Computed values

r2SCAN+rVV10 gives C24H42Br2N2S2Si2 in P-1 a first-neighbor distance r(H–C) of 1.09 Å, a first-neighbor distance r(N–C) of 1.32 Å, a d<sub>NN</sub>(C–C) of 1.39 Å, a first-neighbor distance r(C–S) of 1.73 Å, a first-neighbor distance r(C–Br) of 1.88 Å and a first-neighbor distance r(Si–C) of 1.89 Å.